Y2WCoSi2C (space group Cm) by DFT-r2SCAN => shear modulus 67.6 GPa, elastic modulus 173 GPa, Poisson ratio (ν) 0.28, density 7.02 g/cm³, B 131 GPa, universal elastic anisotropy index 0.70
ZrAu4Zn3 (space group R-3m) by DFT-r2SCAN => shear modulus 29.7 GPa, elastic modulus 82.8 GPa, Poisson ratio (ν) 0.39, density 13.2 g/cm³, B 126 GPa, universal elastic anisotropy index 1.9
Mo2(PO4)3 (space group P1) by r²SCAN+U => shear modulus 36.9 GPa, elastic modulus 89.7 GPa, Poisson ratio (ν) 0.22, density 3.35 g/cm³, B 51.6 GPa, universal elastic anisotropy index 2.4
VCuAl (space group P4/nmm) by DFT-r2SCAN => shear modulus 80.8 GPa, elastic modulus 206 GPa, Poisson ratio (ν) 0.27, density 5.92 g/cm³, B 152 GPa, universal elastic anisotropy index 0.92
AgAu2GeTe4 (space group I-42m) by r²SCAN+rVV10 => shear modulus 12.4 GPa, elastic modulus 34.7 GPa, Poisson ratio (ν) 0.40, density 7.51 g/cm³, B 57.1 GPa, universal elastic anisotropy index 1.3
Cu2CdGeTe2Se2 (space group C2) by r²SCAN+rVV10 => shear modulus 23.3 GPa, elastic modulus 62.0 GPa, Poisson ratio (ν) 0.33, density 5.93 g/cm³, B 60.3 GPa, universal elastic anisotropy index 0.90
Mg3RhPd (space group Cmcm) by DFT-r2SCAN => shear modulus 49.7 GPa, elastic modulus 124 GPa, Poisson ratio (ν) 0.24, density 5.71 g/cm³, B 76.2 GPa, universal elastic anisotropy index 0.88
Pd5TlP (space group P4/mmm) by DFT-r2SCAN => shear modulus 53.8 GPa, elastic modulus 145 GPa, Poisson ratio (ν) 0.35, density 11.5 g/cm³, B 160 GPa, universal elastic anisotropy index 0.99
LaYIr2Ga2 (space group P-3m1) by DFT-r2SCAN => shear modulus 24.3 GPa, elastic modulus 67.9 GPa, Poisson ratio (ν) 0.40, density 9.94 g/cm³, B 101 GPa, universal elastic anisotropy index 1.1
Sn2TeSe (space group Pmc21) by r²SCAN+rVV10 => shear modulus 17.9 GPa, elastic modulus 44.2 GPa, Poisson ratio (ν) 0.24, density 6.17 g/cm³, B 26.8 GPa, universal elastic anisotropy index 1.7
Ti2Pt2Au (space group P4/mbm) by DFT-r2SCAN => shear modulus 44.5 GPa, elastic modulus 123 GPa, Poisson ratio (ν) 0.39, density 13.9 g/cm³, B 182 GPa, universal elastic anisotropy index 2.0
quadruple perovskite TmCu3Fe4O12 (space group Im-3) by r²SCAN+U => shear modulus 101 GPa, elastic modulus 262 GPa, Poisson ratio (ν) 0.29, density 6.49 g/cm³, B 213 GPa, universal elastic anisotropy index 0.00